First-principles data

* tetragonal RbTl2NbSe4 (space group I-42m), under 3 GPa: DFT-HSE06 relative volume change -12.33 %
* tetragonal LaYV2O8 (space group I-4m2), under 9 GPa: DFT-r2SCAN relative volume change -6.015 %
* hexagonal ScAgO2 (space group P63/mmc), under 4 GPa: DFT-r2SCAN relative volume change -2.824 %
* Cu2GaAlO4 (space group P-3m1), at 12 GPa: DFT-r2SCAN relative volume change -5.956 %
* tetragonal TaAs (space group I41md), under 8 GPa: DFT-PBEsol relative volume change -3.836 %
* tetragonal GaAlPSb (space group P-4m2), under 4.5 GPa: DFT-r2SCAN relative volume change -5.630 %
* rhombohedral ZrOHI (space group R-3m), under 4 GPa: r2SCAN+D3(BJ) relative volume change -6.226 %
* tetragonal MgZnS2 (space group I-42d), under 1 GPa: DFT-r2SCAN relative volume change -1.405 %
* V4Mo (space group R-3m), at 12 GPa: DFT-r2SCAN relative volume change -5.138 %
* Cr2S3Se (space group P3m1), at 6 GPa: r2SCAN+D3(BJ) relative volume change -9.574 %
* rhombohedral TaO (space group R-3m), under 8 GPa: DFT-r2SCAN relative volume change -2.722 %
* tetragonal Pt5Au (space group P4/mmm), under 15 GPa: DFT-r2SCAN relative volume change -5.150 %
* W2GaC (space group P63/mmc), at 3 GPa: DFT-r2SCAN relative volume change -1.313 %
* tetragonal Sr2Cr3As2O2 (space group I-4m2), under 12 GPa: DFT-r2SCAN relative volume change -11.47 %
* trigonal Tl2Ga2S3Te (space group P3m1), under 1 GPa: r2SCAN+D3(BJ) relative volume change -3.172 %
* tetragonal Ba2TaSnO6 (space group P4/mmm), under 8 GPa: DFT-r2SCAN relative volume change -6.041 %
* tetragonal IrIn6 (space group P4/mmm), under 3 GPa: DFT-r2SCAN relative volume change -4.391 %
* tetragonal BaCu2O2 (space group I41/amd), under 3 GPa: DFT-r2SCAN relative volume change -3.705 %
* rhombohedral CdZn3SeTe3 (space group R3m), under 8 GPa: DFT-r2SCAN relative volume change -11.41 %
* gamma′-GaSe, under 3 GPa: HSE06+D3 relative volume change -8.710 %
* r-BN (space group R3m), under 1.5 GPa: r2SCAN+rVV10 relative volume change -3.273 %
* tetragonal MgB2GeN4 (space group I-42m), under 16 GPa: DFT-r2SCAN relative volume change -5.565 %
* hexagonal MgZnO2 (space group P63mc), under 1.5 GPa: DFT-r2SCAN relative volume change -1.024 %
* defect chalcopyrite CdIn2Te4, under 1 GPa: DFT-r2SCAN relative volume change -3.537 %